HgCd3O4 (space group Pmmm) (-1.5% uniaxial strain along [010]) was studied in PBEsol, where its energy relative to the unstrained structure equals 0.984 meV/atom and its σ_uniaxial (tensile > 0) equals -1.632 GPa.
Within r2SCAN+D3(BJ), CaMg3Se4 (space group Cm) (-3.6% uniaxial strain along [010]) is found to have an energy relative to the unstrained structure of 4.643 meV/atom and a σ_uniaxial (tensile > 0) of -1.520 GPa.
Within PET-OMat-S (machine-learned potential), Cr₂MnMo₃V₆ (space group Cmmm, orthorhombic) (-1.2% [010] uniaxial strain) is found to have an energy relative to the unstrained structure of 0.696 meV/atom and a σ_uniaxial (tensile > 0) of -1.399 GPa.
PdTa (space group P4/nmm, tetragonal) (under biaxial strain of -1.5% in the (001) plane) was studied in PET-OMat-S (machine-learned potential), where its energy relative to the unstrained structure equals 6.260 meV/atom and its mean biaxial stress (tension positive) equals -3.863 GPa.
Within BEEF-vdW, TlAsF₆ (space group R3̄, rhombohedral) (under biaxial strain of -3% in the (112̄0) plane) is found to have an energy relative to the unstrained structure of 4.509 meV/atom and a mean biaxial stress (tension positive) of -1.090 GPa.
GaRh₂Mn (space group Fm3̄m, cubic) (-0.75% [001] uniaxial strain) was studied in MACE-MPA-0 (machine-learned potential), where its energy relative to the unstrained structure equals 0.353 meV/atom and its σ_uniaxial (tensile > 0) equals -1.095 GPa.
InN (-4.5% biaxial strain parallel to (101̄0), zero out-of-plane strain) was studied in PBEsol, where its energy relative to the unstrained structure equals 66.12 meV/atom and its mean biaxial stress (tension positive) equals -16.49 GPa.
CdZn4SeTe4 (space group R3m) (-2.4% biaxial strain in the (10-10) plane) was studied in r2SCAN, where its energy relative to the unstrained structure equals 9.506 meV/atom and its mean biaxial stress (tension positive) equals -2.254 GPa.
Within r2SCAN, AlGa₃BP₅ (space group R3m, rhombohedral) (-1.5% [112̄0] uniaxial strain) is found to have an energy relative to the unstrained structure of 1.985 meV/atom and a σ_uniaxial (tensile > 0) of -2.300 GPa.
Ba₂NaKBr₆ (space group R3, rhombohedral) (under biaxial strain of -1.5% in the (0001) plane) was studied in optPBE-vdW, where its energy relative to the unstrained structure equals 1.132 meV/atom and its mean biaxial stress (tension positive) equals -0.290 GPa.
Within LDA, CaO (under biaxial strain of +1% in the (110) plane) is found to have an energy relative to the unstrained structure of 2.189 meV/atom and a mean biaxial stress (tension positive) of 2.627 GPa.
β-TiAl₂O₅ (under biaxial strain of +1.5% in the (100) plane) was studied in PET-MAD-S 1.6 (machine-learned potential), where its energy relative to the unstrained structure equals 4.016 meV/atom and its mean biaxial stress (tension positive) equals 4.052 GPa.
Within PET-OMat-S (machine-learned potential), CeCuGe (space group P63/mmc) (-0.8% biaxial strain in the (0001) plane) is found to have an energy relative to the unstrained structure of 0.923 meV/atom and a mean biaxial stress (tension positive) of -0.879 GPa.
FeSeS (space group Pmn21) (+1.5% shear strain between [010] and [001]) was studied in r2SCAN, where its energy relative to the unstrained structure equals 1.355 meV/atom and its stress in shear equals 1.937 GPa.
Within PBEsol, CdMgS₂ (space group R3m, rhombohedral) (under biaxial strain of +1.5% in the (0001) plane) is found to have an energy relative to the unstrained structure of 3.225 meV/atom and a mean biaxial stress (tension positive) of 1.485 GPa.
Within PET-OMat-S (machine-learned potential), CdLi₂SiSe₄ (space group I4̄, tetragonal) (uniaxial [100] strain of -2.4%, laterally clamped) is found to have an energy relative to the unstrained structure of 2.157 meV/atom and a σ_uniaxial (tensile > 0) of -1.155 GPa.
MgBiSbF12 (space group P1) (+1.5% biaxial strain in the (001) plane) was studied in r2SCAN+rVV10, where its energy relative to the unstrained structure equals 1.123 meV/atom and its mean biaxial stress (tension positive) equals 0.894 GPa.
Within PET-OMat-S (machine-learned potential), orthorhombic tridymite (SiO₂) (space group C222₁, orthorhombic) (under biaxial strain of -1% in the (001) plane) is found to have an energy relative to the unstrained structure of 0.712 meV/atom and a mean biaxial stress (tension positive) of -0.710 GPa.
Within PET-OMat-S (machine-learned potential), WAl₂O₆ (space group P3̄1m, trigonal) (under biaxial strain of -3.6% in the (0001) plane) is found to have an energy relative to the unstrained structure of 37.77 meV/atom and a mean biaxial stress (tension positive) of -18.15 GPa.
In₂ScN₃ (space group P3̄m1, trigonal) (-2.25% biaxial strain parallel to (0001), zero out-of-plane strain) was studied in PBEsol, where its energy relative to the unstrained structure equals 20.09 meV/atom and its mean biaxial stress (tension positive) equals -12.06 GPa.
SnNiLuLi (space group F4̄3m, cubic) (under biaxial strain of -2% in the (001) plane) was studied in SevenNet-l3i5 (machine-learned potential), where its energy relative to the unstrained structure equals 4.921 meV/atom and its mean biaxial stress (tension positive) equals -2.341 GPa.
Within PBEsol, InScN₂ (space group C2/m, monoclinic) (uniaxial [001] strain of +2.4%, laterally clamped) is found to have an energy relative to the unstrained structure of 6.623 meV/atom and a σ_uniaxial (tensile > 0) of 7.660 GPa.
Ba2LaNbO6 (space group C2/m) (+1% uniaxial strain along [010]) was studied in r2SCAN+D3(BJ), where its energy relative to the unstrained structure equals 0.715 meV/atom and its σ_uniaxial (tensile > 0) equals 1.425 GPa.
InB3N4 (space group Cm) (-0.5% biaxial strain in the (001) plane) was studied in PBEsol, where its energy relative to the unstrained structure equals 0.791 meV/atom and its mean biaxial stress (tension positive) equals -2.661 GPa.
GeSiC (space group Imm2, orthorhombic) (-1.5% [100] uniaxial strain) was studied in HSE06, where its energy relative to the unstrained structure equals 3.034 meV/atom and its σ_uniaxial (tensile > 0) equals -4.421 GPa.
PtZrS₃Te (space group P3m1, trigonal) (under biaxial strain of +1% in the (0001) plane) was studied in r2SCAN+rVV10+SOC, where its energy relative to the unstrained structure equals 2.209 meV/atom and its mean biaxial stress (tension positive) equals 1.565 GPa.
In₂SbGaAlAs₅ (space group Cm, monoclinic) (+3% [001] uniaxial strain) was studied in SevenNet-0 (machine-learned potential), where its energy relative to the unstrained structure equals 2.860 meV/atom and its σ_uniaxial (tensile > 0) equals 1.111 GPa.
tetragonal PtS (under biaxial strain of -4.5% in the (100) plane) was studied in GFN1-xTB (tight binding), where its energy relative to the unstrained structure equals 41.19 meV/atom and its mean biaxial stress (tension positive) equals -8.153 GPa.
BiCuS₂ (space group Pnma, orthorhombic) (uniaxial [001] strain of -2.4%, laterally clamped) was studied in PBEsol, where its energy relative to the unstrained structure equals 3.844 meV/atom and its σ_uniaxial (tensile > 0) equals -2.505 GPa.
Al₂Ga₂ScN₅ (space group R3m, rhombohedral) (under biaxial strain of -0.5% in the (0001) plane) was studied in PET-OMat-S (machine-learned potential), where its energy relative to the unstrained structure equals 0.740 meV/atom and its mean biaxial stress (tension positive) equals -1.982 GPa.
CsK3Cl4 (space group Cmmm) (+4.5% biaxial strain in the (010) plane, other dimensions held) was studied in r2SCAN, where its energy relative to the unstrained structure equals 16.64 meV/atom and its mean biaxial stress (tension positive) equals 1.494 GPa.
Within r2SCAN, PtTiSi (space group F4̄3m, cubic) (under biaxial strain of +0.5% in the (001) plane) is found to have an energy relative to the unstrained structure of 0.531 meV/atom and a mean biaxial stress (tension positive) of 1.143 GPa.